Computed values

isolated slab with 8 metal-atom layers built from bulk P42/nmc ZrO2 in the (100) orientation, indexed on a 3.6 × 3.6 × 5.2 Å cell, with 1 × (O replaced by NH) on each face per 37 Å² cell | one-shot HSE06 on r2SCAN+rVV10 orbitals and geometries (remark: not checked against measurements; it may have no barrier to the lower form; sensitive to the arrangement of H; only metastable; the k-mesh can miss a band edge) | ionisation energy I (mean of top and bottom faces): 6.55 eV | χ (mean of both faces): 1.58 eV | calculated VBM–CBM gap (counting any surface states): 4.97 eV
monoclinic gallium sesquioxide, Hg at the Ga position (Hg_Ga), on the Ga site with 6 O neighbours at a mean 2.00 Å, net spin 2 μB at charge +1 and 1 μB at charge 0 | DD-r2SCAN (remark: the host also self-traps holes; such values missed their lab check) | vertical PL energy, valence band hole captured by the defect at q = 0: 0.86 eV | vertical photoionisation energy for hole release from charge state +1: 2.63 eV
hexagonal elemental ruthenium (No. 194), free-standing 0.62 nm diameter [2-1-10] nanowire, 6 atoms per repeat | DFT (r2SCAN) (remark: not checked against measurements; magnetic here, unlike the bulk, perhaps spuriously) | energy per atom relative to the bulk crystal at 0 K: 1.795 eV/atom | energy relative to bulk, normalised to the nominal surface area (T = 0 K): 3.28 J m-2
an O vacancy near the interface of amorphous Al2O3 on amorphous InGaZnO4, 2.0 Å into the amorphous Al2O3 from interface 1 | DFT (r2SCAN) (remark: one site in one model; shallow levels aren't counted; a lower structure may be missing) | thermodynamically stable charge state for all Fermi levels in the gap of amorphous InGaZnO4: 2 e